DFT results

intermetallic Y2Zn2In (No. 65)
functional: DFT (r2SCAN)
number of electrons in occupied 5p states per In atom: 2.6
band center ε_5p − E_F of occupied In states: -2.01 eV

C5H14Cl4N3Sb (No. 2)
functional: r2SCAN+rVV10
number of electrons in occupied 2p states per N atom: 3.5
mean energy of the filled nitrogen 2p states measured from the valence band edge: -4.92 eV
number of electrons in occupied 1s states per H atom: 0.6
mean energy of the filled hydrogen 1s states measured from the valence band edge: -5.34 eV
number of electrons in occupied 5s states per Sb atom: 1.9
mean energy of the filled antimony 5s states measured from the valence band edge: -7.02 eV

Ba3Al2As4 (barium aluminum arsenide) (No. 15)
functional: r2SCAN+rVV10
number of electrons in occupied 5p states per Ba atom: 6.0
mean energy of the filled barium 5p states measured from the valence band edge: -13.31 eV
number of electrons in occupied 3p states per Al atom: 1.9
number of electrons in occupied 4s states per As atom: 1.6
mean energy of the filled arsenic 4s states measured from the valence band edge: -9.97 eV
number of electrons in occupied 4p states per As atom: 4.5

BaSr7Cu4Co4O24 (Cm)
functional: r2SCAN+U
number of electrons in occupied 2p states per O atom: 5.0
band center ε_2p − E_F of occupied O states: -2.26 eV